Calculated properties

| compound | symmetry | method | mass that the first step gives off as S [%] |
|---|---|---|---|
| Li₂ZrS₃ | C2/m, monoclinic | r²SCAN | 8.0 |
| BaSnS₂ | C2/c, monoclinic | r2SCAN+rVV10 | 10.0 |
| ZrSnSeS2 | Pnma | r2SCAN+rVV10 | 3.6 |
| KZrS₂ | P-3m1, trigonal | r²SCAN | 8.2 |
| NaLu₅S₈ | C2/m, monoclinic | r²SCAN | 5.6 |
| Na₂CaSc₂S₅ | R3m, rhombohedral | r2SCAN+rVV10 | 19.1 |
| InNbS₂ | P-6m2, hexagonal | r2SCAN+rVV10 | 5.9 |
| Cs2CaSc2S5 | R3m | r2SCAN+rVV10 | 3.8 |
| YInS₂ | R-3m, rhombohedral | r2SCAN+rVV10 | 6.0 |
| K₂HfS₃ | P6₃/mcm, hexagonal | r2SCAN+rVV10 | 9.1 |
| TlSc₅S₈ | C2/m, monoclinic | r²SCAN | 3.3 |
| Ca₂Lu₂S₅ | Amm2, orthorhombic | r2SCAN+rVV10 | 3.3 |
| ordered In₀.₇₅Ga₀.₂₅S | P2₁/m, monoclinic | r²SCAN | 17.7 |
| NaLa₃SnS₃ | Pm-3m, cubic | r2SCAN+rVV10 | 4.9 |